monoclinic zirconium tin titanium telluride Zr2SnTiTe8 (C2/m, No. 12) / SCAN+rVV10 (remark: doubtful: it includes the strain energy of another functional's geometry) / energy of mixing from Zr3TiTe8 and Sn3TiTe8 in the R-3m structure 21.62 meV/atom